First-principles data

r2SCAN+U gives CrNbO4 (C2/m) a c-axis hole effective mass of 1.9 m_e, an effective mass of holes normal to the (100) plane of 7.4 m_e and a b-axis hole mass mh,b of 7.9 m_e.
r2SCAN+rVV10 gives ZrAg₃Y₃Se₈ (R3̄m) a hole eff. mass (ab plane) of 0.68 m_e and a c-axis hole effective mass of 0.46 m_e.
r2SCAN+rVV10 predicts that Mg2In2Te5 (P-3m1) has a hole eff. mass (ab plane) of 0.79 m_e.
r2SCAN+rVV10 gives Ag₂GeF₈ (C2/m) a b-axis hole mass mh,b of 1.7 m_e and a c-axis hole effective mass of 2.3 m_e.
r²SCAN predicts that Ba8Sr3CaW4O24 (P-1) has an effective hole mass along a direction 9° from the a axis of 3.6 m_e, a hole eff. mass (7° from ab-plane normal) of 10 m_e and an effective mass of holes at 7° to the b-axis of 12 m_e.
r2SCAN+U predicts that Pd₃CoO₆ (Cmmm) has a c-axis hole effective mass of 0.53 m_e, an a-axis hole mass mh,a of 6.3 m_e and a b-axis hole mass mh,b of 24 m_e.
r²SCAN predicts that GeSi₂S₆ (C2/c) has a hole effective mass at 3° from the normal to the bc plane of 0.80 m_e, a b-axis hole mass mh,b of 0.95 m_e and a hole effective mass mh* at 3° from [001] of 4.1 m_e.
r2SCAN+rVV10 gives CeRb₂Sb₂O₆ (C2/m) a hole eff. mass (7° from ab-plane normal) of 1.3 m_e, a b-axis hole mass mh,b of 2.7 m_e and an effective hole mass along a direction 7° from the a axis of 5.6 m_e.